Computed values

Calculations on tetragonal ZnAgCsTe2 (space group I-4m2) with MS2 yield a computed band gap of 0.82 eV.
With DFT (PBEsol), we obtain for Mn2OsSi (space group Pmmm) (remark: doubtful) an electronic DOS in a window of about ±0.2 eV centered on the Fermi energy of 0.575 states/eV per atom, an average Fermi velocity of 2.547 10⁵ m/s, a spin polarisation in the vicinity of the Fermi level of 80.09 %, a shear modulus (VRH average) of 144.4 GPa, an E_Hill of 365.7 GPa and a largest single-site spin moment (m_max) of 2.662 μ_B.
Calculations on Sn2Si3 (space group Imm2) (at 4.5 GPa) with hybrid DFT (HSE06) yield an average volume per atom of 24.1 Å^3/atom.
With LDA (VWN), we obtain for cubic AlTiIrW (space group F-43m) an electronic DOS in a window of about ±0.2 eV centered on the Fermi energy of 1.320 states/eV per atom, an average Fermi velocity of 2.911 10⁵ m/s and a largest single-site spin moment (m_max) of 0.000 μ_B.